Computed values

compound	space group	system	theory	result
S8 W3 Zr1	P-6m2, hexagonal	-	BEEF-vdW	volume per atom 20.5 Å^3/atom
C1 Nb2 Si1	P63/mmc, hexagonal	-	revTPSS	average DOS within approximately ±0.2 eV of the Fermi level 0.344 states/eV per atom
LaNi7O12	Im-3	-	CHGNet 0.3.0 (machine-learned potential)	polycrystalline longitudinal elastic wave velocity vl 5.394 km/s; transverse sound velocity vt of the polycrystalline aggregate 2.134 km/s; Debye characteristic temperature from elastic data 336.5 K
Pt4SiGe3	Pmm2	-	vdW-DF-cx	average DOS within approximately ±0.2 eV of the Fermi level 0.858 states/eV per atom
W3Pt2Ni	P4/mmm	-	HSE03	volume per atom 14.4 Å^3/atom
Al2 P1 Sb1	I-42d, tetragonal	under uniaxial strain of -2.4% in the [100] direction, other dimensions fixed	r2SCAN meta-GGA	electron effective mass 0.34 m_e
Co8 Mn4 Si1 Sn3	R-3m, rhombohedral	-	DFT (PBEsol)	total magnetic moment per atom 1.25 μB per atom
PdCu2Si	I4/mmm	-	DFT (PBEsol)	ΔEf -0.27 eV/atom
Ba1 Ca1 Nb1 O6 Sc1	R3, rhombohedral	-	HSE06 hybrid DFT	volume per atom 13.2 Å^3/atom
KInBr3	R3	-	evGW0@r2SCAN	theoretical band gap 3.62 eV
Fe1 I1 O1	P2/c, monoclinic	-	rVV10+SOC	total magnetic moment per atom 0.00 μB per atom
F8 Nb1 Sc1	Amm2, orthorhombic	-	QSGW	theoretical band gap 9.72 eV